Relaxed structures from a DFT study of interstitial F at the coincidence interface of B20 CoSi(001) with TiN(001)

They can include metastable forms and reference structures, such as a clean host or a free molecule. Learned potentials proposed many of the starting structures, and made any amorphous part.

A periodic cell (Co48FN36Si48Ti36), relaxed in r2SCAN with the first 34 atoms held:
169
Lattice="8.7644 0 0 0 8.7644 0 0.3739 -0.2169 22.9423" pbc="T T T"
N 5.925 0.057 19.01
N 5.936 2.935 19.006
N 8.79 2.94 19.036
N 2.962 5.871 19.044
Ti 4.413 7.338 19.049
N 2.968 0.06 19.062
N 8.785 0.053 19.064
N 2.959 2.928 19.065
Ti 4.426 4.424 19.058
Ti 1.547 7.343 19.135
Ti 1.506 1.495 19.152
Ti 1.539 4.403 19.208
Ti 7.34 4.397 19.209
N 8.827 5.878 19.2
Ti 7.326 7.345 19.234
Ti 4.462 1.491 19.299
N 5.85 5.879 19.279
Ti 7.349 1.504 19.689
Co 0.425 5.918 21.166
Co 5.097 5.923 21.295
Si 8.553 8.206 21.546
Co 5.052 1.561 21.612
Si 8.507 3.62 21.563
Si 4.158 3.701 21.565
Si 4.182 8.142 21.558
Co 0.649 1.554 21.657
Si 2.824 1.479 22.137
Si 2.768 5.881 22.097
Si 7.205 1.49 22.332
Co 1.906 3.776 22.336
Si 7.161 5.866 22.259
Co 1.953 8.06 22.337
Co 6.333 3.729 22.407
Co 6.362 8.09 22.392
Co 3.708 3.029 0.728
Si 0.213 5.267 0.705
Si 4.588 5.268 0.694
Co 3.731 7.37 0.675
Co 8.134 7.373 0.674
Si 0.253 0.854 0.776
Si 4.605 0.853 0.771
Co 8.117 3.048 0.775
Si 1.578 3.069 1.534
Si 1.594 7.435 1.52
Si 5.974 7.444 1.544
Co 2.462 0.826 1.605
Co 6.851 0.828 1.617
Si 5.953 3.075 1.566
Co 2.452 5.221 1.574
Co 6.837 5.229 1.599
Co 0.251 1.761 2.889
Co 4.624 1.76 2.885
Si 3.753 3.914 2.92
Si 8.147 3.922 2.937
Co 0.246 6.148 2.867
Co 4.619 6.144 2.859
Si 3.758 8.278 2.919
Si 8.15 8.279 2.92
Si 2.388 1.724 3.732
Si 6.766 1.728 3.737
Si 2.386 6.112 3.719
Si 6.763 6.113 3.727
Co 1.518 3.976 3.782
Co 5.887 3.975 3.781
Co 1.52 8.342 3.775
Co 5.893 8.343 3.779
Si 0.18 0.91 5.091
Si 4.558 0.914 5.112
Co 3.691 3.062 5.061
Co 8.067 3.068 5.057
Si 0.186 5.31 5.103
Si 4.558 5.305 5.106
Co 3.692 7.443 5.072
Co 8.077 7.444 5.061
Co 6.791 0.881 5.949
Si 1.55 3.127 5.904
Si 5.92 3.122 5.912
Si 1.543 7.506 5.926
Si 5.924 7.496 5.915
Co 2.409 0.88 5.974
Co 2.412 5.288 5.962
Co 6.784 5.279 5.952
Co 0.243 1.799 7.199
Co 4.582 1.826 7.254
Si 3.706 3.957 7.28
Si 8.105 3.974 7.25
Co 0.208 6.202 7.253
Co 4.591 6.192 7.269
Si 3.718 8.349 7.311
Si 8.12 8.341 7.296
Si 2.336 1.766 8.127
Si 6.722 1.752 8.064
Co 1.467 4.026 8.097
Co 5.841 4.06 8.147
Si 2.34 6.186 8.111
Si 6.754 6.185 8.093
Co 5.864 8.434 8.084
Co 1.486 8.405 8.177
Co 8.061 3.008 9.248
Co 8.026 7.513 9.449
Si 8.913 0.941 9.531
Co 3.623 3.076 9.454
Si 4.415 5.323 9.507
Co 3.686 7.546 9.453
Si 4.464 0.966 9.63
Si 8.865 5.333 9.61
Si 5.834 2.981 10.125
Si 1.41 3.158 10.171
Co 2.336 5.287 10.232
Si 5.88 7.823 10.226
Si 1.51 7.422 10.331
Co 2.211 0.903 10.481
Co 6.879 1.022 10.549
F 5.647 5.679 10.794
Co 7.448 4.318 11.026
Ti 2.992 2.973 12.237
Ti 8.847 -0.035 12.359
Ti 8.913 5.865 12.365
N 1.591 1.416 12.538
N 7.378 1.406 12.542
Ti 8.875 2.909 12.529
Ti 5.928 -0.056 12.739
Ti 3.057 -0.017 12.707
Ti 5.891 2.868 12.737
Ti 3.022 5.835 12.67
N 4.449 1.468 12.766
N 1.538 4.382 12.834
N 4.443 4.364 12.791
N 7.4 4.402 12.826
Ti 5.916 5.847 12.84
N 1.561 7.294 12.783
N 4.454 7.274 12.782
N 7.429 7.263 12.805
N 2.987 0.006 14.798
N 5.931 0.002 14.825
N 8.855 0.01 14.777
Ti 7.408 1.441 14.758
Ti 1.537 1.469 14.816
Ti 4.435 1.479 14.825
N 2.981 2.913 14.842
N 5.931 2.915 14.817
N 8.848 2.903 14.766
Ti 1.53 4.368 14.814
Ti 7.422 4.382 14.809
N 2.987 5.844 14.825
Ti 4.426 4.348 14.875
N 5.925 5.837 14.879
N 8.851 5.839 14.894
Ti 1.513 7.307 14.853
Ti 4.464 7.322 14.882
Ti 7.418 7.307 14.854
N 7.381 1.478 16.895
Ti 2.993 0.031 16.96
Ti 8.794 0.022 17.026
Ti 5.934 0.05 16.974
N 1.511 1.477 16.969
N 4.45 1.484 17.002
Ti 2.991 2.938 17.015
Ti 5.924 2.907 16.978
Ti 8.804 2.935 17.015
N 4.448 4.392 16.998
N 7.37 4.4 17.028
Ti 2.958 5.846 16.976
Ti 5.918 5.857 16.978
N 1.511 7.33 17.036
N 4.449 7.322 17.001
N 1.512 4.391 17.052
Ti 8.831 5.862 17.08
N 7.371 7.318 17.058

A slab (Co48N36Si48Ti36, net moment 0.8 μB), relaxed in r2SCAN with the first 34 atoms held:
168
Lattice="8.7644 0 0 0 8.7644 0 0 0 33.68" pbc="T T F"
N 5.925 0.057 12.906
N 0.026 2.94 12.932
N 5.936 2.935 12.902
N 2.962 5.871 12.94
Ti 4.413 7.338 12.945
N 0.02 0.053 12.96
N 2.968 0.06 12.958
Ti 1.506 1.495 13.048
N 2.959 2.928 12.961
Ti 4.426 4.424 12.954
Ti 1.547 7.343 13.03
Ti 1.539 4.403 13.104
Ti 7.34 4.397 13.105
N 0.062 5.878 13.096
Ti 7.325 7.345 13.13
Ti 4.462 1.491 13.195
N 5.85 5.879 13.174
Ti 7.349 1.504 13.585
Co 0.426 5.918 15.061
Co 5.097 5.923 15.191
Si 8.553 8.206 15.441
Co 5.052 1.561 15.507
Si 8.507 3.62 15.458
Si 4.158 3.701 15.461
Si 4.182 8.142 15.454
Co 0.649 1.554 15.553
Si 2.824 1.479 16.033
Si 2.768 5.881 15.992
Si 7.205 1.49 16.228
Co 1.906 3.776 16.232
Si 7.161 5.866 16.155
Co 1.953 8.06 16.233
Co 6.333 3.729 16.303
Co 6.362 8.09 16.288
N 1.508 1.494 6.531
N 4.429 1.493 6.511
N 7.352 1.493 6.497
N 1.51 4.418 6.54
N 4.427 4.418 6.542
N 7.352 4.42 6.538
N 1.509 7.334 6.547
N 4.427 7.336 6.54
N 7.352 7.333 6.538
Ti 0.047 0.032 6.705
Ti 2.967 0.035 6.707
Ti 5.892 0.029 6.698
Ti 0.048 2.957 6.702
Ti 2.967 2.953 6.707
Ti 5.892 2.958 6.698
Ti 0.042 5.876 6.743
Ti 2.967 5.876 6.726
Ti 5.896 5.876 6.732
N 0.044 0.036 8.722
N 2.968 0.034 8.712
N 5.895 0.037 8.708
Ti 1.503 1.493 8.748
Ti 4.428 1.496 8.713
Ti 7.357 1.495 8.695
N 0.045 2.952 8.719
N 2.968 2.955 8.715
N 5.894 2.951 8.708
Ti 1.5 4.41 8.749
N 2.967 5.875 8.718
N 5.893 5.877 8.749
Ti 7.355 7.338 8.746
Ti 4.435 4.41 8.767
Ti 7.354 4.414 8.751
N 0.048 5.876 8.773
Ti 1.5 7.342 8.771
Ti 4.433 7.341 8.764
N 7.357 1.494 10.832
Ti 2.951 5.871 10.845
Ti 0.014 0.045 10.901
Ti 2.98 0.045 10.859
Ti 5.913 0.064 10.865
N 1.499 1.494 10.894
N 4.435 1.496 10.885
Ti 0.022 2.946 10.894
Ti 2.973 2.946 10.867
Ti 5.915 2.923 10.864
N 1.5 4.407 10.939
N 4.437 4.411 10.883
N 7.351 4.419 10.933
Ti 0.044 5.873 10.916
Ti 5.899 5.878 10.878
N 1.498 7.346 10.931
N 4.436 7.34 10.878
N 7.351 7.332 10.938
Co 4.11 7.136 17.517
Co 8.52 7.137 17.516
Si 0.639 0.621 17.62
Si 4.994 0.62 17.615
Co 4.094 2.793 17.576
Co 8.498 2.813 17.622
Si 0.598 5.03 17.561
Si 4.972 5.03 17.555
Si 1.967 2.823 18.387
Si 6.343 2.828 18.422
Co 2.845 4.965 18.432
Si 1.979 7.187 18.371
Si 6.365 7.199 18.393
Co 2.861 0.564 18.458
Co 7.251 0.573 18.469
Co 7.231 4.972 18.452
Co 0.662 1.498 19.747
Co 5.036 1.496 19.744
Co 0.653 5.885 19.729
Co 5.032 5.882 19.721
Si 4.16 3.65 19.786
Si 8.553 3.657 19.805
Si 4.168 8.018 19.783
Si 8.557 8.018 19.784
Si 2.799 1.449 20.602
Si 7.182 1.45 20.609
Si 2.796 5.832 20.588
Si 7.175 5.835 20.601
Co 1.931 8.069 20.644
Co 6.313 8.069 20.645
Co 1.931 3.697 20.654
Co 6.306 3.696 20.655
Co 4.11 2.773 21.93
Co 8.494 2.773 21.933
Co 4.112 7.152 21.925
Co 8.495 7.154 21.928
Si 0.608 0.627 21.98
Si 4.988 0.627 21.979
Si 0.607 5.015 21.98
Si 4.984 5.014 21.977
Co 2.845 0.581 22.848
Co 7.227 0.581 22.849
Si 1.975 2.822 22.792
Si 6.355 2.823 22.793
Co 2.845 4.967 22.848
Co 7.226 4.966 22.848
Si 1.976 7.204 22.789
Si 6.357 7.204 22.79
Co 0.665 1.51 24.122
Co 5.046 1.511 24.122
Co 0.665 5.893 24.124
Co 5.047 5.893 24.122
Si 4.155 3.651 24.194
Si 8.538 3.65 24.194
Si 4.156 8.03 24.193
Si 8.539 8.031 24.193
Si 2.79 1.446 25.008
Si 7.172 1.445 25.008
Co 1.909 3.674 25.017
Co 6.29 3.674 25.017
Si 2.789 5.829 25.008
Si 7.172 5.828 25.007
Co 1.909 8.056 25.017
Co 6.29 8.056 25.016
Co 4.15 2.742 26.294
Co 8.532 2.742 26.294
Co 4.151 7.124 26.295
Co 8.532 7.124 26.294
Si 0.641 0.595 26.559
Si 5.022 0.596 26.558
Si 0.639 4.978 26.557
Si 5.021 4.978 26.556
Co 2.829 0.536 27.133
Co 7.211 0.535 27.133
Co 2.827 4.918 27.133
Co 7.209 4.917 27.133
Si 2.008 2.744 27.18
Si 6.39 2.743 27.179
Si 2.008 7.127 27.18
Si 6.39 7.126 27.178

A slab (Co48FN36Si48Ti36, net moment 0.7 μB), relaxed in r2SCAN with the first 34 atoms held:
169
Lattice="8.7644 0 0 0 8.7644 0 0 0 33.68" pbc="T T F"
N 5.925 0.057 12.906
N 0.026 2.94 12.932
N 5.936 2.935 12.901
N 2.962 5.871 12.94
Ti 4.413 7.338 12.945
N 0.021 0.053 12.96
N 2.968 0.06 12.958
Ti 1.506 1.495 13.048
N 2.959 2.928 12.961
Ti 4.426 4.424 12.954
Ti 1.547 7.343 13.03
Ti 1.539 4.403 13.104
Ti 7.34 4.397 13.105
N 0.063 5.878 13.096
Ti 7.326 7.345 13.13
Ti 4.462 1.491 13.195
N 5.85 5.879 13.174
Ti 7.349 1.504 13.584
Co 0.425 5.918 15.061
Co 5.097 5.923 15.191
Si 8.553 8.206 15.441
Co 5.052 1.561 15.507
Si 8.507 3.62 15.458
Si 4.158 3.701 15.461
Si 4.182 8.142 15.454
Co 0.649 1.554 15.553
Si 2.824 1.479 16.033
Si 2.768 5.881 15.992
Si 7.205 1.49 16.228
Co 1.906 3.776 16.232
Si 7.161 5.866 16.155
Co 1.953 8.06 16.233
Co 6.333 3.729 16.303
Co 6.362 8.09 16.288
F 0.064 2.98 4.5
Ti 0.049 2.96 6.311
N 4.429 1.494 6.52
N 7.349 1.492 6.532
N 4.428 4.42 6.549
N 4.428 7.338 6.549
N 7.354 7.334 6.546
N 1.511 1.492 6.57
N 1.512 4.421 6.581
N 7.352 4.422 6.577
N 1.51 7.335 6.553
Ti 0.048 0.035 6.703
Ti 2.971 0.034 6.711
Ti 5.887 0.027 6.702
Ti 2.963 2.956 6.708
Ti 5.896 2.959 6.696
Ti 0.045 5.871 6.741
Ti 2.973 5.882 6.731
Ti 5.893 5.882 6.735
N 0.045 0.036 8.717
N 2.963 0.042 8.709
N 5.9 0.044 8.707
Ti 1.48 1.518 8.744
Ti 4.43 1.494 8.714
Ti 7.377 1.517 8.692
N 0.047 2.954 8.693
N 2.97 2.955 8.713
N 5.894 2.952 8.704
Ti 1.484 4.392 8.75
Ti 7.375 4.394 8.746
N 2.962 5.871 8.717
N 5.9 5.87 8.745
Ti 7.35 7.34 8.745
Ti 4.435 4.412 8.765
N 0.048 5.879 8.767
Ti 1.504 7.343 8.769
Ti 4.436 7.341 8.766
N 7.358 1.496 10.829
Ti 2.953 5.875 10.845
Ti 0.014 0.048 10.891
Ti 2.982 0.044 10.858
Ti 5.908 0.06 10.864
N 1.497 1.495 10.893
N 4.435 1.497 10.884
Ti 0.021 2.949 10.925
Ti 2.97 2.946 10.861
Ti 5.918 2.923 10.857
N 1.498 4.405 10.938
N 4.437 4.411 10.883
N 7.353 4.418 10.934
Ti 0.045 5.871 10.902
Ti 5.9 5.88 10.874
N 1.499 7.346 10.931
N 4.437 7.341 10.881
N 7.351 7.332 10.937
Co 4.11 7.136 17.518
Co 8.518 7.138 17.516
Si 0.64 0.621 17.62
Si 4.993 0.62 17.615
Co 4.093 2.793 17.576
Co 8.498 2.812 17.622
Si 0.597 5.03 17.561
Si 4.972 5.031 17.554
Si 1.966 2.822 18.387
Si 6.342 2.828 18.422
Co 2.844 4.964 18.432
Si 1.979 7.187 18.371
Si 6.364 7.198 18.394
Co 2.86 0.565 18.459
Co 7.251 0.571 18.468
Co 7.231 4.972 18.453
Co 0.66 1.498 19.747
Co 5.036 1.496 19.743
Co 0.652 5.885 19.729
Co 5.031 5.882 19.721
Si 4.159 3.65 19.787
Si 8.552 3.656 19.805
Si 4.167 8.018 19.783
Si 8.556 8.017 19.785
Si 2.798 1.449 20.602
Si 7.181 1.45 20.609
Si 2.795 5.832 20.589
Si 7.174 5.834 20.601
Co 1.93 8.069 20.645
Co 6.312 8.069 20.646
Co 1.929 3.696 20.654
Co 6.304 3.696 20.655
Co 4.109 2.772 21.93
Co 8.493 2.773 21.933
Co 4.11 7.152 21.926
Co 8.494 7.154 21.929
Si 0.607 0.627 21.98
Si 4.987 0.627 21.979
Si 0.606 5.015 21.98
Si 4.984 5.014 21.977
Co 2.844 0.581 22.848
Co 7.225 0.581 22.848
Si 1.974 2.822 22.792
Si 6.355 2.822 22.793
Co 2.844 4.966 22.848
Co 7.225 4.966 22.848
Si 1.975 7.203 22.79
Si 6.356 7.204 22.79
Co 0.664 1.51 24.123
Co 5.045 1.51 24.122
Co 0.664 5.893 24.123
Co 5.045 5.893 24.122
Si 4.154 3.65 24.194
Si 8.537 3.65 24.194
Si 4.155 8.03 24.193
Si 8.537 8.031 24.194
Si 2.788 1.445 25.008
Si 7.17 1.445 25.008
Co 1.907 3.674 25.017
Co 6.289 3.674 25.017
Si 2.788 5.828 25.008
Si 7.17 5.828 25.008
Co 1.907 8.056 25.017
Co 6.289 8.056 25.017
Co 4.149 2.741 26.294
Co 8.531 2.741 26.295
Co 4.149 7.124 26.295
Co 8.531 7.124 26.295
Si 0.638 0.595 26.558
Si 5.02 0.595 26.559
Si 0.638 4.978 26.558
Si 5.02 4.977 26.558
Co 2.826 0.535 27.133
Co 7.208 0.535 27.133
Co 2.826 4.917 27.133
Co 7.208 4.917 27.133
Si 2.007 2.743 27.179
Si 6.389 2.743 27.18
Si 2.007 7.126 27.179
Si 6.389 7.126 27.179

A slab (Co48FN36Si48Ti36, net moment 0.6 μB), relaxed in r2SCAN with the first 34 atoms held:
169
Lattice="8.7644 0 0 0 8.7644 0 0 0 33.68" pbc="T T F"
N 5.925 0.057 12.906
N 0.026 2.94 12.932
N 5.936 2.935 12.901
N 2.962 5.871 12.94
Ti 4.413 7.338 12.945
N 0.021 0.053 12.96
N 2.968 0.06 12.958
Ti 1.506 1.495 13.048
N 2.959 2.928 12.961
Ti 4.426 4.424 12.954
Ti 1.547 7.343 13.03
Ti 1.539 4.403 13.104
Ti 7.34 4.397 13.105
N 0.063 5.878 13.096
Ti 7.326 7.345 13.13
Ti 4.462 1.491 13.195
N 5.85 5.879 13.174
Ti 7.349 1.504 13.584
Co 0.425 5.918 15.061
Co 5.097 5.923 15.191
Si 8.553 8.206 15.441
Co 5.052 1.561 15.507
Si 8.507 3.62 15.458
Si 4.158 3.701 15.461
Si 4.182 8.142 15.454
Co 0.649 1.554 15.553
Si 2.824 1.479 16.033
Si 2.768 5.881 15.992
Si 7.205 1.49 16.228
Co 1.906 3.776 16.232
Si 7.161 5.866 16.155
Co 1.953 8.06 16.233
Co 6.333 3.729 16.303
Co 6.362 8.09 16.288
N 1.508 1.493 6.531
N 4.429 1.493 6.511
N 7.352 1.493 6.497
N 1.51 4.418 6.54
N 4.427 4.417 6.543
N 7.352 4.42 6.538
N 1.509 7.334 6.548
N 4.428 7.335 6.54
N 7.353 7.333 6.538
Ti 0.048 0.031 6.705
Ti 2.967 0.035 6.708
Ti 5.892 0.029 6.698
Ti 0.048 2.956 6.702
Ti 2.967 2.953 6.707
Ti 5.892 2.958 6.698
Ti 0.043 5.875 6.743
Ti 2.968 5.876 6.726
Ti 5.896 5.876 6.731
N 0.045 0.035 8.723
N 2.968 0.034 8.712
N 5.895 0.037 8.709
Ti 1.502 1.494 8.748
Ti 4.429 1.495 8.713
Ti 7.358 1.494 8.695
N 0.045 2.951 8.72
N 2.969 2.954 8.715
N 5.894 2.95 8.708
Ti 1.5 4.409 8.75
N 2.967 5.875 8.719
N 5.893 5.876 8.748
Ti 7.354 7.338 8.746
Ti 4.434 4.41 8.768
Ti 7.354 4.413 8.75
N 0.048 5.876 8.773
Ti 1.501 7.341 8.771
Ti 4.434 7.341 8.764
N 7.357 1.494 10.832
Ti 2.952 5.871 10.845
Ti 0.014 0.045 10.902
Ti 2.98 0.044 10.859
Ti 5.913 0.063 10.866
N 1.499 1.493 10.894
N 4.435 1.496 10.885
Ti 0.023 2.946 10.894
Ti 2.974 2.946 10.868
Ti 5.916 2.922 10.864
N 1.5 4.407 10.939
N 4.438 4.41 10.883
N 7.351 4.419 10.933
Ti 0.044 5.872 10.917
Ti 5.899 5.878 10.879
N 1.498 7.346 10.931
N 4.437 7.34 10.878
N 7.351 7.332 10.938
Co 4.11 7.136 17.517
Co 8.518 7.138 17.515
Si 0.64 0.621 17.62
Si 4.993 0.62 17.615
Co 4.092 2.793 17.576
Co 8.498 2.813 17.622
Si 0.597 5.03 17.561
Si 4.972 5.03 17.554
Si 1.966 2.823 18.388
Si 6.342 2.828 18.422
Co 2.844 4.964 18.431
Si 1.979 7.187 18.37
Si 6.364 7.198 18.394
Co 2.86 0.565 18.459
Co 7.251 0.572 18.468
Co 7.231 4.972 18.452
Co 0.66 1.499 19.747
Co 5.036 1.497 19.742
Co 0.653 5.884 19.729
Co 5.032 5.881 19.721
Si 4.158 3.649 19.788
Si 8.552 3.657 19.805
Si 4.168 8.018 19.782
Si 8.556 8.018 19.784
Si 2.798 1.45 20.601
Si 7.181 1.451 20.609
Si 2.795 5.831 20.587
Si 7.174 5.833 20.601
Co 1.93 8.069 20.643
Co 6.311 8.07 20.645
Co 1.929 3.696 20.657
Co 6.304 3.695 20.656
Co 4.106 2.772 21.933
Co 8.492 2.774 21.936
Co 4.109 7.151 21.922
Co 8.494 7.154 21.924
Si 0.607 0.628 21.98
Si 4.987 0.628 21.977
Si 0.605 5.015 21.982
Si 4.983 5.011 21.977
Co 2.845 0.582 22.84
Co 7.227 0.585 22.847
Si 1.973 2.827 22.802
Si 6.354 2.825 22.796
Co 2.847 4.965 22.848
Co 7.225 4.965 22.848
Si 1.972 7.202 22.785
Si 6.358 7.205 22.788
Co 0.662 1.513 24.123
Co 5.043 1.512 24.115
Co 0.657 5.89 24.123
Co 5.046 5.894 24.113
Si 4.145 3.646 24.208
Si 8.536 3.65 24.202
Si 4.157 8.034 24.187
Si 8.533 8.03 24.188
Si 2.789 1.441 25
Si 7.167 1.449 25.01
Co 1.901 3.655 25.045
Co 6.279 3.675 25.017
Si 2.792 5.836 24.987
Si 7.168 5.829 25.011
Co 1.903 8.056 24.995
Co 6.29 8.059 25.008
Co 4.12 2.736 26.306
Co 8.523 2.742 26.293
Co 4.172 7.134 26.28
Co 8.534 7.136 26.291
Si 0.623 4.984 26.512
Si 0.652 0.621 26.552
Si 5.028 0.605 26.569
Si 5.018 4.97 26.567
Co 2.83 4.943 27.043
Co 2.844 0.5 27.095
Co 7.216 0.537 27.129
Co 7.207 4.919 27.137
Si 2.014 7.112 27.135
Si 6.371 2.742 27.18
Si 6.392 7.13 27.174
Si 2.011 2.703 27.333
F 1.7 2.857 28.922

A slab (Co48FN36Si48Ti36, net moment 0.8 μB), relaxed in r2SCAN with the first 34 atoms held:
169
Lattice="8.7644 0 0 0 8.7644 0 0 0 33.68" pbc="T T F"
N 5.925 0.057 12.906
N 0.026 2.94 12.932
N 5.936 2.935 12.901
N 2.962 5.871 12.94
Ti 4.413 7.338 12.945
N 0.021 0.053 12.96
N 2.968 0.06 12.958
Ti 1.506 1.495 13.048
N 2.959 2.928 12.961
Ti 4.426 4.424 12.954
Ti 1.547 7.343 13.03
Ti 1.539 4.403 13.104
Ti 7.34 4.397 13.105
N 0.063 5.878 13.096
Ti 7.326 7.345 13.13
Ti 4.462 1.491 13.195
N 5.85 5.879 13.174
Ti 7.349 1.504 13.584
Co 0.425 5.918 15.061
Co 5.097 5.923 15.191
Si 8.553 8.206 15.441
Co 5.052 1.561 15.507
Si 8.507 3.62 15.458
Si 4.158 3.701 15.461
Si 4.182 8.142 15.454
Co 0.649 1.554 15.553
Si 2.824 1.479 16.033
Si 2.768 5.881 15.992
Si 7.205 1.49 16.228
Co 1.906 3.776 16.232
Si 7.161 5.866 16.155
Co 1.953 8.06 16.233
Co 6.333 3.729 16.303
Co 6.362 8.09 16.288
N 1.508 1.493 6.531
N 4.429 1.493 6.511
N 7.352 1.493 6.497
N 1.51 4.418 6.54
N 4.427 4.417 6.543
N 7.352 4.42 6.538
N 1.509 7.334 6.548
N 4.428 7.335 6.54
N 7.353 7.333 6.538
Ti 0.048 0.031 6.705
Ti 2.967 0.035 6.708
Ti 5.892 0.029 6.698
Ti 0.048 2.956 6.702
Ti 2.967 2.953 6.707
Ti 5.892 2.958 6.698
Ti 0.043 5.875 6.743
Ti 2.968 5.876 6.726
Ti 5.896 5.876 6.731
N 0.045 0.035 8.723
N 2.968 0.034 8.712
N 5.895 0.037 8.709
Ti 1.502 1.494 8.748
Ti 4.429 1.495 8.713
Ti 7.358 1.494 8.695
N 0.045 2.951 8.72
N 2.969 2.954 8.715
N 5.894 2.95 8.708
Ti 1.5 4.409 8.75
N 2.967 5.875 8.719
N 5.893 5.875 8.748
Ti 7.354 7.338 8.746
Ti 4.434 4.41 8.768
Ti 7.354 4.413 8.75
N 0.048 5.876 8.773
Ti 1.501 7.341 8.771
Ti 4.434 7.341 8.764
N 7.357 1.494 10.832
Ti 2.952 5.871 10.845
Ti 0.014 0.045 10.902
Ti 2.98 0.044 10.86
Ti 5.913 0.063 10.866
N 1.499 1.493 10.894
N 4.435 1.496 10.885
Ti 0.023 2.946 10.894
Ti 2.974 2.946 10.868
Ti 5.916 2.922 10.864
N 1.5 4.407 10.939
N 4.438 4.41 10.883
N 7.351 4.419 10.933
Ti 0.044 5.872 10.917
Ti 5.899 5.878 10.879
N 1.498 7.346 10.931
N 4.437 7.34 10.878
N 7.351 7.332 10.938
Co 4.11 7.135 17.518
Co 8.518 7.138 17.515
Si 0.64 0.621 17.62
Si 4.993 0.62 17.615
Co 4.092 2.793 17.576
Co 8.498 2.812 17.622
Si 0.597 5.03 17.562
Si 4.972 5.03 17.554
Si 1.966 2.822 18.388
Si 6.342 2.828 18.422
Co 2.844 4.964 18.432
Si 1.979 7.186 18.371
Si 6.363 7.198 18.394
Co 2.86 0.564 18.459
Co 7.251 0.571 18.468
Co 7.23 4.971 18.452
Co 0.659 1.498 19.746
Co 5.036 1.497 19.743
Co 0.653 5.883 19.729
Co 5.031 5.88 19.721
Si 4.159 3.65 19.788
Si 8.55 3.655 19.806
Si 4.167 8.017 19.782
Si 8.556 8.017 19.784
Si 2.798 1.45 20.602
Si 7.18 1.451 20.608
Si 2.794 5.83 20.589
Si 7.175 5.832 20.6
Co 1.929 8.069 20.644
Co 6.312 8.068 20.645
Co 1.929 3.695 20.655
Co 6.304 3.695 20.658
Co 4.108 2.772 21.932
Co 8.489 2.772 21.937
Co 4.11 7.151 21.921
Co 8.492 7.152 21.926
Si 0.607 0.628 21.978
Si 4.987 0.627 21.979
Si 0.606 5.011 21.98
Si 4.983 5.013 21.98
Co 2.846 0.585 22.847
Co 7.226 0.581 22.841
Si 1.972 2.824 22.795
Si 6.354 2.827 22.803
Co 2.843 4.964 22.848
Co 7.229 4.965 22.848
Si 1.977 7.205 22.788
Si 6.352 7.202 22.787
Co 0.661 1.511 24.117
Co 5.043 1.512 24.122
Co 0.664 5.894 24.115
Co 5.038 5.89 24.122
Si 4.152 3.649 24.203
Si 8.526 3.646 24.21
Si 4.15 8.029 24.188
Si 8.539 8.034 24.189
Si 2.785 1.448 25.011
Si 7.17 1.44 25.001
Co 1.897 3.675 25.017
Co 6.282 3.654 25.045
Si 2.785 5.828 25.012
Si 7.173 5.836 24.987
Co 1.908 8.058 25.009
Co 6.284 8.056 24.995
Co 4.14 2.741 26.293
Co 8.502 2.735 26.307
Co 4.151 7.135 26.291
Co 8.553 7.133 26.281
Si 5.005 4.983 26.514
Si 0.645 0.604 26.568
Si 5.033 0.62 26.553
Si 0.636 4.969 26.57
Co 7.212 4.942 27.043
Co 2.832 0.536 27.13
Co 7.225 0.499 27.096
Co 2.825 4.918 27.137
Si 6.396 7.11 27.136
Si 1.988 2.742 27.181
Si 2.01 7.129 27.175
Si 6.393 2.703 27.334
F 6.081 2.853 28.923
